{"compound": "CaGa2Pt", "space_group": "Cmcm", "method": "r2SCAN", "shear modulus of elasticity [GPa]": 35, "modulus of elasticity [GPa]": 90}